Calculated properties

## AgCu3Zn4 [P4/mmm], Cd substituting for Cu (site 3 of 3), 1 in 12
r2SCAN results
doped-site bond distance d_avg, averaged over the 12 nearest neighbours: 2.719 Å
ΔV/V (per-atom volumes): 2.338 %

## L12 Pt₃Al, Si at the Pt position, 8.33% Si
r2SCAN results
doped-site bond distance d_avg, averaged over the 12 nearest neighbours: 2.723 Å
ΔV/V (per-atom volumes): -0.953 %